DFT results

WMoS₄, two-dimensional (2D) nanosheet, uniaxial strain of +1.5% in the sheet plane, transverse to the shortest primitive vector by HSE06@PBE -> valence band maximum below the vacuum level 6.00 eV
Sc₂SeTe₂, two-dimensional (2D) nanosheet, uniaxial strain of -2.4% in the sheet plane, transverse to the shortest primitive vector by DFT (PBE) (remark: doubtful) -> valence band maximum below the vacuum level 5.25 eV
gallium monosulfide, two-dimensional (2D) nanosheet by PBEsol+D3(BJ) -> valence band maximum below the vacuum level 6.29 eV
PdSe2, sheet by WC -> valence band maximum below the vacuum level 5.43 eV